Simulation summary

MgTi4InN2 in P-6m2, (11-20) surface, 4.6 Å film
functional: r2SCAN+D3(BJ)-ATM
D(E) averaged from about 0.2 eV below to about 0.2 eV above E<sub>F</sub>: 0.686 states/eV per atom

Pd<sub>2</sub>AgGa, (110)-oriented slab, thickness ≈ 8 Å, Cd substituted for the outermost Ag
functional: PBEsol
D(E) averaged from about 0.2 eV below to about 0.2 eV above E<sub>F</sub>: 0.379 states/eV per atom

Mg<sub>2</sub>Ag<sub>3</sub>In(11-20) slab in #164, thickness t = 7.0 Å
functional: HSE06
remark: doubtful
D(E) averaged from about 0.2 eV below to about 0.2 eV above E<sub>F</sub>: 0.382 states/eV per atom

IrIn(010) slab in #12, thickness t = 6.7 Å
functional: r2SCAN
D(E) averaged from about 0.2 eV below to about 0.2 eV above E<sub>F</sub>: 0.702 states/eV per atom

NbPtGe(001) slab in #62, thickness t = 7.5 Å
functional: optB88-vdW
D(E) averaged from about 0.2 eV below to about 0.2 eV above E<sub>F</sub>: 0.761 states/eV per atom

CoNiSi(001) slab in #62, thickness t = 14.0 Å
functional: LDA
D(E) averaged from about 0.2 eV below to about 0.2 eV above E<sub>F</sub>: 0.909 states/eV per atom

Ba<sub>2</sub>In<sub>3</sub>Bi<sub>2</sub>, (100)-oriented slab, thickness ≈ 12 Å, indices referred to the ordered cell, Sb substituted for the outermost Bi
functional: PBEsol
D(E) averaged from about 0.2 eV below to about 0.2 eV above E<sub>F</sub>: 0.493 states/eV per atom

BaAgZn<sub>2</sub>(11-20) slab in #160, thickness t = 4.5 Å
functional: PBEsol
D(E) averaged from about 0.2 eV below to about 0.2 eV above E<sub>F</sub>: 0.941 states/eV per atom

MnPd<sub>3</sub>Ga<sub>2</sub>(110) slab in #123, thickness t = 4.4 Å
functional: HSE06
D(E) averaged from about 0.2 eV below to about 0.2 eV above E<sub>F</sub>: 0.419 states/eV per atom
maximum spin magnetic moment on a single atom: 4.511 Bohr magnetons

Nb<sub>4</sub>GaGe(101) slab in #124, thickness t = 8.0 Å
functional: r2SCAN
D(E) averaged from about 0.2 eV below to about 0.2 eV above E<sub>F</sub>: 0.774 states/eV per atom

Fe<sub>2</sub>Co<sub>3</sub>Pt<sub>4</sub>(001) slab in #12, thickness t = 7.5 Å
functional: PBEsol
D(E) averaged from about 0.2 eV below to about 0.2 eV above E<sub>F</sub>: 1.114 states/eV per atom
spin polarization near E<sub>F</sub>: -58.26 %
maximum spin magnetic moment on a single atom: 2.901 Bohr magnetons

ScAu<sub>5</sub> in #12
functional: HSE06
D(E) averaged from about 0.2 eV below to about 0.2 eV above E<sub>F</sub>: 0.304 states/eV per atom

Ca<sub>2</sub>Ir<sub>2</sub>In, (100)-oriented slab, thickness ≈ 10 Å, indices referred to the ordered cell, Y substituted for the outermost Ca
functional: WC
D(E) averaged from about 0.2 eV below to about 0.2 eV above E<sub>F</sub>: 0.517 states/eV per atom

SrIr<sub>4</sub>Ga<sub>2</sub>Ge<sub>4</sub>(001) slab in #121, thickness t = 4.5 Å
functional: r2SCAN+SOC
D(E) averaged from about 0.2 eV below to about 0.2 eV above E<sub>F</sub>: 0.723 states/eV per atom

Ni<sub>2</sub>AgSn<sub>4</sub> in #166
functional: HSE06
D(E) averaged from about 0.2 eV below to about 0.2 eV above E<sub>F</sub>: 0.273 states/eV per atom

PtAl2, (311) film, about 7 Å thick, with Ni for the outermost Al
functional: HSE06
D(E) averaged from about 0.2 eV below to about 0.2 eV above E<sub>F</sub>: 0.292 states/eV per atom